Formula & Symmetry & Case & Functional & Remark & Specific surface energy [J m-2] \\
\hline
monoclinic Cu2CdSnO4 & C2/m, monoclinic & (010) slab, 4.9 Å thick film & MACE-MPA-0 (machine-learned potential) & - & 0.78 \\
tetragonal ordered SrHf0.5Ti0.5O3 & I4/m, tetragonal & (100) slab, 8.5 Å thick film & MACE-MPA-0 (machine-learned potential) & - & 1.07 \\
rhombohedral MgSnSb2 & R3m, rhombohedral & (11-20) slab, 9.3 Å thick film & PBEsol & - & 0.42 \\
HfNbC2 & P4/mmm & (110) surface, 9.1 Å film & MACE-MPA-0 (machine-learned potential) & - & 1.83 \\
orthorhombic WGeSi & Cmcm, orthorhombic & (001) slab, 6.9 Å thick film & PET-OMat-S (machine-learned potential) & - & 1.70 \\
tetragonal Ti4CN3 & P4/mmm, tetragonal & (110) slab, 10.6 Å thick film & PET-OMat-S (machine-learned potential) & - & 1.19 \\
C49 ZrSi2 & - & (001) slab, 7.3 Å thick film & PBE & doubtful: it includes the strain energy of another functional's geometry & 1.53 \\
Ga2Al2P3As & R3m & (11-20) surface, 7.9 Å film & PET-OMat-S (machine-learned potential) & - & 0.75 \\
NiB & Cmcm & (001) surface, 7.4 Å film & r2SCAN & doubtful: it includes the strain energy of another functional's geometry & 2.68 \\
L11 NiCu & R-3m, rhombohedral & (10-10) slab, 5.1 Å thick film & SevenNet-0 (machine-learned potential) & - & 1.69 \\
trigonal TiMoC & P3m1, trigonal & (11-20) slab, 7.5 Å thick film & PBE & - & 2.95 \\
trigonal MnZnS2 & P3m1, trigonal & (11-20) slab, 3.8 Å thick film & SevenNet-l3i5 (machine-learned potential) & not the ground state & 0.30 \\
trigonal SbPbAsO6 & P312, trigonal & (11-20) slab, 7.8 Å thick film & MACE-MPA-0 (machine-learned potential) & - & 0.75 \\
chalcopyrite CuInSe2 & I-42d & (110) surface, 6.1 Å film & PBEsol & - & 0.39 \\
rhombohedral KAsF6 & R-3, rhombohedral & (11-20) slab, 7.4 Å thick film & r2SCAN & - & 0.12 \\
orthorhombic PdNiGeSi & Pmn2_1, orthorhombic & (010) slab, 5.7 Å thick film & MACE-MPA-0 (machine-learned potential) & - & 1.19 \\